Computed values

According to SCAN, Sn3PbSe4 in Pm-3m (remark: doubtful: it includes the strain energy of another functional's geometry) has an E_mix (ref. PbSe and SnSe, both Fm3̄m) of 4.754 meV/atom.
At the DFT-PBEsol level, SnPb3Se4 in Pm-3m (remark: doubtful: it includes the strain energy of another functional's geometry) shows an E_mix (ref. PbSe and SnSe, both Fm3̄m) of 5.683 meV/atom.